Simulation summary

According to DFT-PBEsol, AuRbF6 (R-3) (+1% (0001) biaxial strain) has a volume per atom of 16 Å^3/atom. According to DFT-PBEsol, AlIn2Se4 (I-4) has a DOS within ~0.2 eV of E_F of 0.331 states/eV per atom.